Calculated properties

At the transition-state theory on PBEsol with r2SCAN+rVV10's prefactor level, a single Cu adatom on W(110) with Zr in a quarter of its top layer (remark: not checked against measurements; the added element's arrangement is assumed) shows a surface-diffusion hop rate per path, lowest-barrier direction, 25 °C of 0.32 s⁻¹, a surface-diffusion hop rate per path, lowest-barrier direction, 100 °C of 130 s⁻¹, a surface-diffusion hop rate per path, lowest-barrier direction, 250 °C of 130000 s⁻¹ and a surface-diffusion hop rate per path, lowest-barrier direction, 400 °C of 5.9e+06 s⁻¹. At the transition-state theory on r2SCAN+rVV10 with PBEsol's prefactor level, a single Cu adatom on Ru(0001) with Ag in a quarter of its top layer (remark: not checked against measurements; the slab's magnetism may be an artefact; the added element's arrangement is assumed) shows a surface-diffusion hop rate per path, lowest-barrier direction, 25 °C of 41000 s⁻¹, a surface-diffusion hop rate per path, lowest-barrier direction, 100 °C of 1.5e+06 s⁻¹, a surface-diffusion hop rate per path, lowest-barrier direction, 250 °C of 8.6e+07 s⁻¹ and a surface-diffusion hop rate per path, lowest-barrier direction, 400 °C of 8.2e+08 s⁻¹. According to transition-state theory on PBEsol with r2SCAN+rVV10's prefactor, an isolated Co adatom on a pseudomorphic Ag monolayer on Mo(110) (remark: not checked against measurements; the clean slab's structure differs between functionals; the added element's arrangement is assumed) has a surface-diffusion hop rate per path, lowest-barrier direction, 25 °C of 4.3e+06 s⁻¹, a surface-diffusion hop rate per path, lowest-barrier direction, 100 °C of 6.2e+07 s⁻¹, a surface-diffusion hop rate per path, lowest-barrier direction, 250 °C of 1.3e+09 s⁻¹ and a surface-diffusion hop rate per path, lowest-barrier direction, 400 °C of 7e+09 s⁻¹. According to transition-state theory on PBEsol with r2SCAN+rVV10's prefactor, a single W adatom on Cu(111) with In in a quarter of its top layer (remark: not checked against measurements; the adatom is metastable, as it's lower once it enters or rearranges the surface; functionals disagree on its spin; the added element's arrangement is assumed) has a surface-diffusion hop rate per path, lowest-barrier direction, 25 °C of 0.23 s⁻¹, a surface-diffusion hop rate per path, lowest-barrier direction, 100 °C of 90 s⁻¹, a surface-diffusion hop rate per path, lowest-barrier direction, 250 °C of 81000 s⁻¹ and a surface-diffusion hop rate per path, lowest-barrier direction, 400 °C of 3.5e+06 s⁻¹. At the transition-state theory on PBEsol level, an isolated Mo adatom on a pseudomorphic Ru monolayer on Rh(111) (remark: not checked against measurements; the added element's arrangement is assumed) shows a surface-diffusion hop rate per path, lowest-barrier direction, 25 °C of 8100 s⁻¹, a surface-diffusion hop rate per path, lowest-barrier direction, 100 °C of 420000 s⁻¹, a surface-diffusion hop rate per path, lowest-barrier direction, 250 °C of 3.7e+07 s⁻¹ and a surface-diffusion hop rate per path, lowest-barrier direction, 400 °C of 4.5e+08 s⁻¹.